Simulation summary

Task: estimate the B3LYP-D4/C-PCM with no outer waters result for [MoF(OH)₃(H₂O)₂]- in aqueous media (octahedral, spin multiplicity 4).
Answer: Mo–F bond length 2.039 Å, shortest bond distance r(Mo–OH) 2.062 Å, length of the longest molybdenum–hydroxide bond 2.104 Å, r_min(Mo–O_water) 2.247 Å and longest Mo–O(aqua) distance 2.273 Å